DFT results

r2SCAN+rVV10 with HSE06 band edges run on MoSeS/PdSe₂ bilayer finished: conduction-band offset (MoSeS minus PdSe₂) = -0.604 eV
r2SCAN+rVV10 with HSE06 band edges run on SnS₂/BiI₃ bilayer finished: conduction-band offset (SnS₂ minus BiI₃) = -0.274 eV